Simulation summary

1. LaCuSi (#71): DFT (r2SCAN) ΔH_f -0.6 eV/atom
2. LaPtGeO (P4/nmm): DFT (r2SCAN) ΔH_f -2.0 eV/atom
3. BaLa2FeN4 (Cmcm): DFT (r2SCAN) ΔH_f -1.0 eV/atom
4. Li2PbVCl6 (#146): r2SCAN+U ΔH_f -1.7 eV/atom